DFT results

Calculations on an A15 Zr₃Sn(210) slab with r²SCAN yield a surface energy of 1.58 J/m².

With r²SCAN, we obtain for the (10-17) surface of PbBO3 (space group R-3) a surface energy of 0.55 J/m².

Calculations on the (213̄1) face of rhombohedral nickel manganese vanadium oxide (Ni₃Mn₃V₄O₁₆) (space group R32) with r2SCAN+U yield a surface energy of 1.04 J/m².

With r²SCAN, we obtain for the (101) surface of BaSc2Se4 (space group Pnma) a surface energy of 0.65 J/m².

With GGA-PBEsol, we obtain for the (201) face of monoclinic potassium hafnium sulfide (KHf₂S₄) (space group P2₁/m) a surface energy of 0.43 J/m².

Calculations on a monoclinic ordered K₀.₅Na₀.₅BTeO₅(111) slab (space group C2) with r²SCAN (remark: perhaps lowered by a distortion) yield a surface energy of 0.48 J/m².

With r2SCAN+rVV10, we obtain for the (100) surface of Na2CuSb (space group Cmcm) a surface energy of 0.42 J/m².

With r²SCAN, we obtain for a monoclinic ordered RuGe₀.₅Si₀.₅(010) slab (space group P2₁) (remark: may be polar) a surface energy of 2.00 J/m².

Calculations on the (11-1) surface of Ag2VO3(OH) (space group P21) with r2SCAN+rVV10 (remark: perhaps lowered by a distortion) yield a surface energy of 0.55 J/m².

Calculations on the (111) surface of Li2PtSb (space group F-43m) with r2SCAN+rVV10 yield a surface energy of 0.76 J/m².

With r²SCAN, we obtain for a cubic intermetallic Co₈ZnAl₇(210) slab (space group Pm3̄m) a surface energy of 2.56 J/m².

With r²SCAN, we obtain for the (20-25) surface of Zr2VRe3 (space group R-3m) a surface energy of 3.02 J/m².